| Formula | Case | Functional | N-Co-S angle [degrees] |
|---|---|---|---|
| gaseous Co(CO)2(NO)(SMe2) | name: dicarbonyl(dimethyl sulfide)(nitrosyl)cobalt | ωB97X-D3(BJ) | 110 |